Calculated properties

hybrid DFT (HSE06) predicts that a (11-20) slab of Ag2LiCl2Br (P3m1) (slab thickness = 7.7 Å) has a VBM depth below vacuum of 7.11 eV.
DFT-LDA predicts that a (11-20) slab of HgMgTe2 (R3m) (slab thickness = 6.9 Å) has a VBM depth below vacuum of 5.46 eV.
DFT (PBEsol) gives the (11-20) surface of Mg3ZnS4 (P-6m2) (8.4 Å film) a VBM depth below vacuum of 5.70 eV.
LAK gives a (001) slab of KSbS2 (C2/c) (slab thickness = 8.8 Å) a VBM depth below vacuum of 4.78 eV.
DFT-LDA predicts that a (100) slab of GaAlN2 (Pmn21) (slab thickness = 7.9 Å) has a VBM depth below vacuum of 6.01 eV.
PBE+D3 gives an ultrathin sheet of InGaSSe (R3m) (1-layer-thick film) a VBM depth below vacuum of 5.80 eV.
revPBE+D3(BJ) predicts that a (100) slab of β-gallium(III) oxide (slab thickness = 6.1 Å) has a VBM depth below vacuum of 7.03 eV.
DFT (PBE) gives the (110) surface of InGaAlP3 (C2221) (15.9 Å film) a VBM depth below vacuum of 5.22 eV.